Simulation summary

| formula | symmetry | theory | remark | result |
|---|---|---|---|---|
| YCoOs | Imma | r²SCAN | - | site magnetic moment (max.) 1.64 μB; saturation magnetisation μ_0M_s 0.00 T; unsigned degree of spin polarisation at E_F 0.00 %; energy by which FM order is favored over the best competing order -42 meV per magnetic atom |
| hexagonal CaY5In3 | No. 193 | r²SCAN | the magnetic order is undecided | site magnetic moment (max.) 0.31 μB; saturation magnetisation μ_0M_s 0.08 T; unsigned degree of spin polarisation at E_F 59 %; energy by which FM order is favored over the best competing order 2 meV per magnetic atom |
| tetragonal Hf4Fe3Cu | No. 123 | r²SCAN | the magnetic order is undecided | site magnetic moment (max.) 1.31 μB; saturation magnetisation μ_0M_s 0.05 T; unsigned degree of spin polarisation at E_F 9 % |
| monoclinic FeNbTe2 | No. 14 | r2SCAN+rVV10 | the magnetic order is undecided | site magnetic moment (max.) 2.52 μB; saturation magnetisation μ_0M_s 0.24 T; unsigned degree of spin polarisation at E_F 32 %; energy by which FM order is favored over the best competing order 1 meV per magnetic atom |
| cubic UNi4Pt | No. 216 | r²SCAN | - | site magnetic moment (max.) 0.80 μB; saturation magnetisation μ_0M_s 0.02 T; unsigned degree of spin polarisation at E_F 67 % |
| trigonal LiTi3Te6 | No. 164 | r2SCAN+rVV10 | the magnetic order is undecided | site magnetic moment (max.) 0.51 μB; saturation magnetisation μ_0M_s 0.04 T; unsigned degree of spin polarisation at E_F 63 %; energy by which FM order is favored over the best competing order 0.0 meV per magnetic atom |
| Ag7CuCr8Hf8S32 | Fmm2 | r²SCAN | - | site magnetic moment (max.) 2.79 μB; saturation magnetisation μ_0M_s 0.00 T; energy by which FM order is favored over the best competing order -9 meV per magnetic atom |
| tetragonal Ti6Ga2N | No. 123 | r²SCAN | - | site magnetic moment (max.) 0.67 μB; saturation magnetisation μ_0M_s 0.00 T; unsigned degree of spin polarisation at E_F 0.00 %; energy by which FM order is favored over the best competing order -12 meV per magnetic atom |